Within r2SCAN with hybrid band edges, the GaN/Nb0.9Si0.1O2.45 interface (remark: a learned potential made the glass; this method failed a lab check: barrier for electrons) is found to have a conduction band discontinuity (Nb0.9Si0.1O2.45 relative to GaN) of 0.901 eV. Within r2SCAN+rVV10, the cubic SrPd2 (110)/fcc Pd (110) interface, lattice match 3 is found to have a work of separation W_sep of 3.51 J/m2, a shortest film–substrate distance of 2.69 Å and a V_CPD of -1.03 eV.